First-principles data

At the r²SCAN+D3(BJ)-ATM level, HgGaSbTe (space group R3m) shows a theoretical band gap of 0.00 eV. According to DD-RSH-CAM, zinc-blende MgSe (-2.4% biaxial strain parallel to (111)) has a theoretical band gap of 4.30 eV. In experiments on unstrained MgSe (zincblende, F-43m), the band gap is 4.0 eV. According to r²SCAN+SOC, NbWAl (space group Cmcm) has a theoretical band gap of 0.00 eV. At the DD-RSH-CAM level, CaCu$_{2}$SeS (space group C2/m) shows a theoretical band gap of 2.56 eV. At the GW (G0W0@r²SCAN) level, Na2HgBr2I2 (space group P1) (on the lattice of Ag2HgBr2I2) shows a theoretical band gap of 4.39 eV. According to HSE06, Nb$_{2}$ZrC$_{3}$ (space group Immm) has a theoretical band gap of 0.00 eV. At the HISS level, HfAlC$_{2}$ (space group P4/mmm) (uniaxial strain ∥ [001]: +2.4%) shows a theoretical band gap of 0.00 eV. At the HSE06 level, In$_{3}$Al$_{2}$P$_{4}$Sb (space group Imm2) shows a theoretical band gap of 1.18 eV. According to r2SCAN, Ca$_{3}$SnGe$_{2}$Te$_{6}$ (space group P1) has a theoretical band gap of 0.98 eV. At the HISS level, Sr4SbBiO (space group I4mm) shows a theoretical band gap of 1.80 eV. At the PBEsol level, NbMoCu2Al4 (space group P-4m2) shows a theoretical band gap of 0.00 eV. According to HSE06, Rh2InSn (space group P4/mmm) has a theoretical band gap of 0.00 eV.